Simulation summary

With rVV10, we obtain for rhombohedral Bi2Te3 (R-3m) (-3% uniaxial strain along [11-20]) a minimum optical phonon frequency ω_min at the Γ point (imaginary modes negative) of 37.84 cm-1.

With LDA, we obtain for hexagonal Ta₂BP (P6₃/mmc) an electronic DOS in a window of about ±0.2 eV centered on the Fermi energy of 0.230 states/eV per atom.